Computed values

With r2SCAN+U, we obtain for monoclinic IrNiSr2O6 (C2/m, monoclinic) a closest approach in energy of the top valence band to the next lower band around the VBM of 0.01 eV, a lowest hole effective mass in any crystal direction of 2.99 m_0, a hole effective mass in the heaviest direction of 4.67 m_0 and an energy separation to the next band at the valence band maximum of 0.08 eV. Calculations on NbReSi (P-62m) with r2SCAN meta-GGA yield a ħω_p (r²SCAN) of 2.83 eV, an electrical resistivity of a square nanowire 8 nm wide at 300 K (r2SCAN) of 71.0 uOhm cm, a Ziman resistivity ρ_e-ph at T = 77 K (r²SCAN) of 17.83 uOhm cm, a phonon-limited TCR at 300 K of 0.37 % per K, a r2SCAN Drude scattering time τ at 300 K of 5.2 fs and a ratio of the largest to the smallest principal resistivity calculated with r2SCAN of 3.06. Calculations on cubic Zn2Mo3C (P4_132, cubic) with r2SCAN meta-GGA yield a volumetric mass density of 9.05 g/cm^3, an energy relative to competing phases of 28 meV atom⁻¹, a crystal binding energy relative to isolated atoms of 4.65 eV per atom and a D(E_F) of 0.26 per eV per atom. Calculations on monoclinic Nb2Hg2O6Se (C2, monoclinic) with HSE06, on the structure from r2SCAN yield an optical dielectric constant ε_∞ calculated with HSE06 of 5.82. With G₀W₀@r2SCAN, we obtain for cubic NiK2Cl6 (Fm-3m, cubic) (start: r²SCAN) a ΔE_g (direct minus fundamental, G0W0 from r²SCAN) of 0.03 eV. With GGA-PBEsol, we obtain for ScMgPt2 (Fm-3m) (wavelength: 633, thickness: 10) a b* color value (+ yellow, − blue) of 21, a metric chroma (C*) of 24, a total solar absorptance of a smooth, flat surface of 28 %, a visible light transmittance of a film 10 nm thick of 55 %, a bandwidth of hyperbolic dispersion of 0.00 eV and a variation of reflectance R with polarisation at 633 nm of 0 points. With r2SCAN meta-GGA, we obtain for Be3Al3C3N (R-3m) a volumetric mass density of 2.85 g/cm^3, an energy relative to competing phases of 79 meV atom⁻¹, a crystal binding energy relative to isolated atoms of 5.43 eV per atom and a D(E_F) of 0.06 per eV per atom. With HSE06 hybrid DFT, we obtain for orthorhombic SnZnK2 (Cmcm, orthorhombic) a theoretical min. direct gap of 0.95 eV.